Simulation summary

Q: What does HSE give for Pd on Ga's site in wurtzite GaN in P63mc (with the pure elements as reservoirs) (remark: a hybrid suits this metal reservoir poorly; not checked against measurements)?
A: The formation energy with the Fermi level at midgap is 5.21 eV, the preferred defect charge q with the electron chemical potential at mid-gap is 0.00 e, the defect formation energy ΔH_D,q (q = +2, E_F = E_V) is 4.65 eV, the defect formation energy ΔH_D,q (q = +1, E_F = E_V) is 4.69 eV, the defect formation energy ΔH_D,q (q = 0, E_F = E_V) is 5.21 eV and the defect formation energy ΔH_D,q (q = -1, E_F = E_V) is 7.28 eV.

Q: What does rev-vdW-DF2 with HSE06 band edges give for a Bi-for-Ga substitution (Bi_Ga) in alpha-Ga₂O₃ (with the pure elements as reservoirs) (remark: not checked against measurements)?
A: The formation energy with the Fermi level at midgap is 3.92 eV and the preferred defect charge q with the electron chemical potential at mid-gap is 1 e.

Task: estimate the HSE result for interstitial Ru in zinc-blende InP in F-43m (with the pure elements as reservoirs) (remark: a lower state may be missing; a hybrid suits this metal reservoir poorly; not checked against measurements).
Answer: formation energy with the Fermi level at midgap 2.60 eV, preferred defect charge q with the electron chemical potential at mid-gap 1 e, defect formation energy ΔH_D,q (q = +2, E_F = E_V) 1.60 eV, defect formation energy ΔH_D,q (q = +1, E_F = E_V) 1.90 eV and defect formation energy ΔH_D,q (q = 0, E_F = E_V) 2.78 eV

Q: What does rev-vdW-DF2 with HSE06 band edges give for a N-for-Te substitution (N_Te) in rhombohedral Sb₂Te₃ in No. 166 (on the 6c site with 3 Sb neighbours at a mean 3.00 Å, with the pure elements as reservoirs) (remark: an unsure finite-size correction; not checked against measurements)?
A: The formation energy with the Fermi level at midgap is 1.83 eV and the preferred defect charge q with the electron chemical potential at mid-gap is -1 e.

Task: estimate the rev-vdW-DF2 with HSE06 band edges result for interstitial O (Oᵢ) in orthorhombic GeAsSe in No. 52 (with the pure elements as reservoirs) (remark: a lower state may be missing; not checked against measurements).
Answer: formation energy with the Fermi level at midgap -0.99 eV and preferred defect charge q with the electron chemical potential at mid-gap 0.00 e

Task: estimate the rev-vdW-DF2 with HSE06 band edges result for B on O's site in HfSiO4 in I41/amd (with the pure elements as reservoirs) (remark: not checked against measurements).
Answer: formation energy with the Fermi level at midgap 8.65 eV and preferred defect charge q with the electron chemical potential at mid-gap 2 e

Task: estimate the r2SCAN with HSE06 band edges result for an Y-for-Si substitution (Y_Si) in 4H-SiC in No. 186 (on the 2a site with 4 C neighbours at a mean 1.88 Å, with the pure elements as reservoirs) (remark: not converged with the cell's size; not checked against measurements).
Answer: formation energy with the Fermi level at midgap 3.50 eV and preferred defect charge q with the electron chemical potential at mid-gap -1 e

Task: estimate the HSE result for interstitial C (Cᵢ) in zinc-blende AlP (with the pure elements as reservoirs) (remark: a lower state may be missing; not checked against measurements).
Answer: formation energy with the Fermi level at midgap 4.53 eV, preferred defect charge q with the electron chemical potential at mid-gap 0.00 e, defect formation energy ΔH_D,q (q = +2, E_F = E_V) 3.46 eV, defect formation energy ΔH_D,q (q = +1, E_F = E_V) 3.67 eV, defect formation energy ΔH_D,q (q = 0, E_F = E_V) 4.53 eV and defect formation energy ΔH_D,q (q = -1, E_F = E_V) 6.29 eV

Task: estimate the rev-vdW-DF2 with HSE06 band edges result for a Sr-for-Ge substitution (Sr_Ge) in zinc-blende GeSi in No. 216 (with the pure elements as reservoirs) (remark: not converged with the cell's size; not checked against measurements).
Answer: formation energy with the Fermi level at midgap 2.58 eV and preferred defect charge q with the electron chemical potential at mid-gap -1 e

Task: estimate the r2SCAN with HSE06 band edges result for a Ga-for-Dy substitution (Ga_Dy) in cubic Dy₂O₃ in No. 206 (on the 8a site with 6 O neighbours at a mean 2.28 Å, with the pure elements as reservoirs) (remark: the guest's 4f shell is frozen; not checked against measurements).
Answer: formation energy with the Fermi level at midgap 5.30 eV and preferred defect charge q with the electron chemical potential at mid-gap 0.00 e

Q: What does rev-vdW-DF2 with HSE06 band edges give for Ir on Ge's site in diamond-cubic Ge in Fd-3m (with the pure elements as reservoirs) (remark: an unsure finite-size correction; not checked against measurements)?
A: The formation energy with the Fermi level at midgap is 0.86 eV and the preferred defect charge q with the electron chemical potential at mid-gap is 0.00 e.

Task: estimate the HSE result for a Ga-for-Ca substitution (Ga_Ca) in cubic CaF₂ in No. 225 (with the pure elements as reservoirs) (remark: not checked against measurements).
Answer: formation energy with the Fermi level at midgap 5.21 eV, preferred defect charge q with the electron chemical potential at mid-gap 1 e, defect formation energy ΔH_D,q (q = +1, E_F = E_V) 0.49 eV and defect formation energy ΔH_D,q (q = -1, E_F = E_V) 12.24 eV

Q: What does HSE give for a Ti-for-Ge substitution (Ti_Ge) in alpha-GeSe in No. 62 (with the pure elements as reservoirs) (remark: a hybrid suits this metal reservoir poorly; not checked against measurements)?
A: The formation energy with the Fermi level at midgap is -1.30 eV, the preferred defect charge q with the electron chemical potential at mid-gap is 0.00 e, the defect formation energy ΔH_D,q (q = +1, E_F = E_V) is -1.87 eV, the defect formation energy ΔH_D,q (q = 0, E_F = E_V) is -1.30 eV and the defect formation energy ΔH_D,q (q = -2, E_F = E_V) is 1.34 eV.

Q: What does r2SCAN with HSE06 band edges give for Ti on Sc's site in cubic Sc2O3 in Ia-3 (on the 8a site with 6 O neighbours at a mean 2.12 Å, with the pure elements as reservoirs) (remark: not checked against measurements)?
A: The formation energy with the Fermi level at midgap is 0.79 eV and the preferred defect charge q with the electron chemical potential at mid-gap is 1 e.

Q: What does r2SCAN with HSE06 band edges give for a Ga-for-Li substitution (Ga_Li) in ferroelectric TaLiO₃ in No. 161 (with the pure elements as reservoirs) (remark: not checked against measurements)?
A: The formation energy with the Fermi level at midgap is 0.15 eV and the preferred defect charge q with the electron chemical potential at mid-gap is 2 e.

Q: What does rev-vdW-DF2 with HSE06 band edges give for a K-for-In substitution (K_In) in rhombohedral GaInZnO₄ in No. 160 (with the pure elements as reservoirs) (remark: not checked against measurements)?
A: The formation energy with the Fermi level at midgap is 4.36 eV and the preferred defect charge q with the electron chemical potential at mid-gap is -2 e.

Q: What does rev-vdW-DF2 with HSE06 band edges give for an Al-for-Mo substitution (Al_Mo) in 3R-MoS₂ (with the pure elements as reservoirs) (remark: not checked against measurements)?
A: The formation energy with the Fermi level at midgap is 2.78 eV and the preferred defect charge q with the electron chemical potential at mid-gap is -1 e.

Q: What does HSE give for interstitial Ar (Arᵢ) in 2H-WSe₂ in No. 194 (with the pure elements as reservoirs) (remark: a lower state may be missing; not checked against measurements)?
A: The formation energy with the Fermi level at midgap is 3.85 eV, the preferred defect charge q with the electron chemical potential at mid-gap is 0.00 e and the defect formation energy ΔH_D,q (q = 0, E_F = E_V) is 3.85 eV.

Task: estimate the r2SCAN with HSE06 band edges result for a C-for-O substitution (C_O) in monoclinic WO₃ in No. 14 (on the 4e site with 2 W neighbours at a mean 1.97 Å, with the pure elements as reservoirs) (remark: a lower state may be missing; an unsure finite-size correction; not checked against measurements).
Answer: formation energy with the Fermi level at midgap -2.09 eV and preferred defect charge q with the electron chemical potential at mid-gap 6 e

Task: estimate the rev-vdW-DF2 with HSE06 band edges result for Ru on Cd's site in wurtzite CdS in P63mc (with the pure elements as reservoirs) (remark: not checked against measurements).
Answer: formation energy with the Fermi level at midgap 2.90 eV and preferred defect charge q with the electron chemical potential at mid-gap 1 e

Q: What does HSE give for a Mo-for-La substitution (Mo_La) in hexagonal La₂O₃ (with the pure elements as reservoirs) (remark: a hybrid suits this metal reservoir poorly; not checked against measurements)?
A: The formation energy with the Fermi level at midgap is 4.71 eV, the preferred defect charge q with the electron chemical potential at mid-gap is 2 e, the defect formation energy ΔH_D,q (q = +4, E_F = E_V) is -3.44 eV, the defect formation energy ΔH_D,q (q = +3, E_F = E_V) is -2.91 eV, the defect formation energy ΔH_D,q (q = +2, E_F = E_V) is -0.56 eV and the defect formation energy ΔH_D,q (q = +1, E_F = E_V) is 2.64 eV.

Task: estimate the HSE result for a Se-for-P substitution (Se_P) in cubic In₄AsP₃ in No. 215 (an ordered alloy, with the pure elements as reservoirs) (remark: not checked against measurements).
Answer: formation energy with the Fermi level at midgap -0.77 eV, preferred defect charge q with the electron chemical potential at mid-gap 1 e and defect formation energy ΔH_D,q (q = +1, E_F = E_V) -1.34 eV

Task: estimate the r2SCAN+rVV10 with HSE06 band edges result for a Hf-for-Mo substitution (Hf_Mo) in hexagonal MoTe₂ (with the pure elements as reservoirs) (remark: not checked against measurements).
Answer: formation energy with the Fermi level at midgap -0.98 eV and preferred defect charge q with the electron chemical potential at mid-gap -1 e

Task: estimate the rev-vdW-DF2 with HSE06 band edges result for Se on Si's site in FeSi-type RuSi in P213 (with the pure elements as reservoirs) (remark: an unsure finite-size correction; not checked against measurements).
Answer: formation energy with the Fermi level at midgap 2.46 eV and preferred defect charge q with the electron chemical potential at mid-gap 2 e

Q: What does rev-vdW-DF2 with HSE06 band edges give for interstitial C (Cᵢ) in baddeleyite (ZrO₂) (with the pure elements as reservoirs) (remark: a lower state may be missing; not checked against measurements)?
A: The formation energy with the Fermi level at midgap is 3.76 eV and the preferred defect charge q with the electron chemical potential at mid-gap is 2 e.

Q: What does HSE give for interstitial Cu in monoclinic HfO2 in P21/c (with the pure elements as reservoirs) (remark: a lower state may be missing; not checked against measurements)?
A: The formation energy with the Fermi level at midgap is 2.53 eV, the preferred defect charge q with the electron chemical potential at mid-gap is 1 e, the defect formation energy ΔH_D,q (q = +3, E_F = E_V) is -3.30 eV, the defect formation energy ΔH_D,q (q = +2, E_F = E_V) is -2.75 eV, the defect formation energy ΔH_D,q (q = +1, E_F = E_V) is -0.31 eV and the defect formation energy ΔH_D,q (q = -1, E_F = E_V) is 9.39 eV.

Q: What does rev-vdW-DF2 with HSE06 band edges give for interstitial F (Fᵢ) in InN (with the pure elements as reservoirs) (remark: an unsure finite-size correction; a lower state may be missing; not checked against measurements)?
A: The formation energy with the Fermi level at midgap is -0.76 eV and the preferred defect charge q with the electron chemical potential at mid-gap is -1 e.

Q: What does rev-vdW-DF2 with HSE06 band edges give for interstitial As (Asᵢ) in ferroelectric NbLiO₃ in No. 161 (with the pure elements as reservoirs) (remark: a lower state may be missing; an unsure finite-size correction; the guest may have taken a host atom's site; not checked against measurements)?
A: The formation energy with the Fermi level at midgap is -0.16 eV and the preferred defect charge q with the electron chemical potential at mid-gap is 5 e.

Q: What does rev-vdW-DF2 with HSE06 band edges give for a Nb-for-Si substitution (Nb_Si) in tetragonal ZrSiO₄ in No. 141 (with the pure elements as reservoirs) (remark: not converged with the cell's size; not checked against measurements)?
A: The formation energy with the Fermi level at midgap is 2.08 eV and the preferred defect charge q with the electron chemical potential at mid-gap is 1 e.

Q: What does r2SCAN with HSE06 band edges + a polaron self-interaction correction give for Cu on Al's site in zinc-blende AlAs in F-43m (with the pure elements as reservoirs) (remark: not checked against measurements)?
A: The formation energy with the Fermi level at midgap is 2.31 eV and the preferred defect charge q with the electron chemical potential at mid-gap is -1 e.

Task: estimate the rev-vdW-DF2 with HSE06 band edges result for B on Hf's site in HfZrO4 in P-1 (an ordered alloy, with the pure elements as reservoirs) (remark: not checked against measurements).
Answer: formation energy with the Fermi level at midgap 5.36 eV and preferred defect charge q with the electron chemical potential at mid-gap -1 e

Task: estimate the rev-vdW-DF2 with HSE06 band edges result for Se on Si's site in diamond cubic Si in Fd-3m (with the pure elements as reservoirs) (remark: not checked against measurements).
Answer: formation energy with the Fermi level at midgap 1.17 eV and preferred defect charge q with the electron chemical potential at mid-gap 1 e